First-principles data

Within r²SCAN+rVV10//rev-vdW-DF2, the reaction RuF* → Ru* + F* on Ru(0001) precovered with 7.9 SiF per nm² (1.02 nm² cell) (remark: this method puts whole depositions too far uphill; the layer rearranges into a lower form than its reference; the layer has a lower arrangement that the search missed; the search may have missed a lower arrangement of the layer) is found to have an energy of reaction with all species adsorbed separately of 0.11 eV.